First-principles data

- FePtPdNi (Pmmm, #47), +1% biaxial strain parallel to (001): PBE density of states within about 0.2 eV of the Fermi energy 0.879 states/eV per atom, Fermi-surface average of vF 2.916 10⁵ m/s, spin polarization P close to the Fermi level -58.57 %, maximum local spin moment 3.195 Bohr magnetons, elastic strain energy 1.986 meV per atom, average in-plane stress (tensile positive) 2.370 GPa